Compound & Space group & System & Method & Remark & Result \\
\hline
Sb$_4$AlNAs$_4$ & I$\bar{4}$ & +0.5% strain applied along the [110] axis & LDA & - & electronic density of states near the Fermi level (within about 0.2 eV) 0.149 states/eV per atom \\
Ti$_3$Mo$_2$Cu & P4/mmm & - & PBEsol+SOC & - & electronic density of states near the Fermi level (within about 0.2 eV) 1.142 states/eV per atom \\
TiMoPtNi & Pmmm & on the lattice of VMoPtNi & HSE06 & - & electronic density of states near the Fermi level (within about 0.2 eV) 0.440 states/eV per atom; spin polarisation in the vicinity of the Fermi level -6.02 %; largest local magnetic moment (spin contribution) 0.499 Bohr magnetons \\
IrGe & P6$_3$/mmc & - & HSE06 & - & electronic density of states near the Fermi level (within about 0.2 eV) 0.279 states/eV per atom; ⟨v$_F$⟩ 10.77 10⁵ m/s \\
Ti$_2$TaMo$_3$ & Cmmm & -1% strain applied along the [100] axis & PBEsol & - & electronic density of states near the Fermi level (within about 0.2 eV) 1.469 states/eV per atom; strain energy per atom 0.446 meV atom⁻¹; uniaxial stress (+ tensile, − compressive) -0.874 GPa \\
Rh$_2$Sb & Fm$\bar{3}$m & - & WC & - & electronic density of states near the Fermi level (within about 0.2 eV) 0.417 states/eV per atom; ⟨v$_F$⟩ 7.085 10⁵ m/s \\
Sc$_4$As$_3$Se & Cmmm & - & LDA & - & electronic density of states near the Fermi level (within about 0.2 eV) 0.261 states/eV per atom \\
WIr$_5$ & Cmmm & - & HSE06 & - & electronic density of states near the Fermi level (within about 0.2 eV) 0.438 states/eV per atom; shear modulus (VRH average) 243.2 GPa; polycrystalline Young's modulus (Hill) 603.2 GPa; isotropic Poisson ratio (VRH) 0.240; longitudinal acoustic velocity (polycrystalline average) 5.651 km s⁻¹; speed of sound (shear waves, polycrystal) 3.306 km s⁻¹ \\
Ca$_2$CoO$_3$ & P$\bar{3}$m1 & - & PBEsol+SOC & - & electronic density of states near the Fermi level (within about 0.2 eV) 0.756 states/eV per atom; largest local magnetic moment (spin contribution) 2.536 Bohr magnetons; maximum magnitude of the site-projected orbital moment 0.246 Bohr magnetons \\
Zr$_4$AuGaN$_2$ & P$\bar{6}$m2 & - & PBEsol & - & electronic density of states near the Fermi level (within about 0.2 eV) 0.499 states/eV per atom; shear modulus (VRH average) 73.49 GPa; polycrystalline Young's modulus (Hill) 191.9 GPa; elastic stiffness constant C$_{11}$ 263.0 GPa; elastic stiffness constant C$_{12}$ 109.2 GPa; elastic stiffness constant C$_{13}$ 114.1 GPa \\
MgPt$_5$ & Cmmm & +1.5% strain applied along the [100] axis & LDA & - & electronic density of states near the Fermi level (within about 0.2 eV) 0.806 states/eV per atom \\
Ti$_2$NiSi & P4/mmm & keeping the V$_2$NiSi lattice & rev-vdW-DF2 & - & electronic density of states near the Fermi level (within about 0.2 eV) 0.826 states/eV per atom; ⟨v$_F$⟩ 3.845 10⁵ m/s; largest local magnetic moment (spin contribution) 0.000 Bohr magnetons \\
Nb$_4$N$_5$ & I4/m & +1.6% biaxial strain in (001), no Poisson relaxation & HSE06 & - & electronic density of states near the Fermi level (within about 0.2 eV) 0.172 states/eV per atom; strain energy per atom 11.75 meV atom⁻¹; avg. in-plane stress (+ = tension) 10.17 GPa \\
MgY$_3$O & Pm$\bar{3}$m & keeping the MgLa$_3$O lattice & r2SCAN & - & electronic density of states near the Fermi level (within about 0.2 eV) 0.597 states/eV per atom \\
Au$_3$Cu & I4/mmm & +2.4% isotropic strain within the (100) plane & vdW-DF3-opt2 & - & electronic density of states near the Fermi level (within about 0.2 eV) 0.271 states/eV per atom; ⟨v$_F$⟩ 11.38 10⁵ m/s; strain energy per atom 0.955 meV atom⁻¹; avg. in-plane stress (+ = tension) 0.490 GPa \\
NiAs-type AlAs & P6$_3$/mmc & - & HSE06 & - & electronic density of states near the Fermi level (within about 0.2 eV) 0.148 states/eV per atom \\
Mo2Ru2CN & Pm & - & HSE06 & - & electronic density of states near the Fermi level (within about 0.2 eV) 0.275 states/eV per atom \\
Ba$_2$Au$_4$ZnGaIn$_2$ & C222 & +2% isotropic strain within the (001) plane & LDA & doubtful & electronic density of states near the Fermi level (within about 0.2 eV) 0.546 states/eV per atom \\
Al3NAs2 & Imm2 & - & optB88-vdW & - & electronic density of states near the Fermi level (within about 0.2 eV) 0.021 states/eV per atom \\
PdPt & C2/m & - & r2SCAN+D3(BJ) & - & electronic density of states near the Fermi level (within about 0.2 eV) 1.794 states/eV per atom; ⟨v$_F$⟩ 3.041 10⁵ m/s \\
Ru$_2$CuAl$_3$ & Cmmm & - & OFR2 & - & electronic density of states near the Fermi level (within about 0.2 eV) 0.319 states/eV per atom \\
BaYPd$_2$Al$_4$ & Amm2 & - & rVV10 & - & electronic density of states near the Fermi level (within about 0.2 eV) 0.587 states/eV per atom \\
Mn$_3$Co$_4$Ge & I4/mmm & -0.8% isotropic strain within the (100) plane & r2SCAN & - & electronic density of states near the Fermi level (within about 0.2 eV) 0.567 states/eV per atom; spin polarisation in the vicinity of the Fermi level 86.64 %; largest local magnetic moment (spin contribution) 3.120 Bohr magnetons; strain energy per atom 1.940 meV atom⁻¹; avg. in-plane stress (+ = tension) -3.570 GPa \\
Ti4Mo & R-3m & - & LAK & - & electronic density of states near the Fermi level (within about 0.2 eV) 1.050 states/eV per atom \\
BaPtInSn$_2$ & Imm2 & - & PBEsol & - & electronic density of states near the Fermi level (within about 0.2 eV) 0.402 states/eV per atom \\
LaPdInGa2 & I-4m2 & - & BEEF-vdW & - & electronic density of states near the Fermi level (within about 0.2 eV) 0.463 states/eV per atom \\
BaLaPt2Bi2 & P-3m1 & on the lattice of BaLaNi2Bi2 & r2SCAN & - & electronic density of states near the Fermi level (within about 0.2 eV) 0.337 states/eV per atom \\
VP4 & C2/c & - & PBEsol & - & electronic density of states near the Fermi level (within about 0.2 eV) 0.447 states/eV per atom \\
ScNbMoGa & P4mm & +1% biaxial strain in (110), no Poisson relaxation & HISS & - & electronic density of states near the Fermi level (within about 0.2 eV) 0.439 states/eV per atom; ⟨v$_F$⟩ 4.427 10⁵ m/s; strain energy per atom 2.835 meV atom⁻¹; avg. in-plane stress (+ = tension) 2.639 GPa \\
Ag$_2$AsS$_3$ & Imm2 & - & SG4 & - & electronic density of states near the Fermi level (within about 0.2 eV) 0.469 states/eV per atom \\
SrPdAg4 & P-6m2 & -3% biaxial strain in the (10-10) plane & LDA & - & electronic density of states near the Fermi level (within about 0.2 eV) 0.282 states/eV per atom \\
ZrTaNb2N4 & Pmm2 & - & PBEsol & - & electronic density of states near the Fermi level (within about 0.2 eV) 0.340 states/eV per atom; shear modulus (VRH average) 196.4 GPa; polycrystalline Young's modulus (Hill) 490.2 GPa; isotropic Poisson ratio (VRH) 0.248; longitudinal acoustic velocity (polycrystalline average) 7.679 km s⁻¹; speed of sound (shear waves, polycrystal) 4.444 km s⁻¹ \\